Computed values

crystal, space group, functional, bulk resistivity at room temperature [μΩ·cm]
PdBaAs, P-6m2, DFT-r2SCAN, 31.7
Cu2SrBa, P-6m2, DFT-r2SCAN, 28.9
LiGa2Al, P4/mmm, DFT-PBEsol, 5.9
Au2Sc, I4/mmm, DFT-r2SCAN, 10.1